Simulation summary

| Crystal | Case | Method | Remark | Bader atomic charge q(Ti) in the electronic ground state [e] | q_Bader(Ti) with the core hole (hole charge included) [e] |
|---|---|---|---|---|---|
| clean (001) face of TiSi₂ in the C54 structure | surface Ti atom (bonded to H and 8 Si, and to C and In of the adsorbate; level with the adsorbate-free surface's top heavy atom) beside reacted InMe3 (split into C2H6In (on Si and Ti) and CH3 (on Si)), 0.64 nm⁻² coverage | r2SCAN on r2SCAN+rVV10 geometries | the thin slab distorts; the surface is metastable, as it has a lower form; other products may be lower | 1.30 | 0.90 |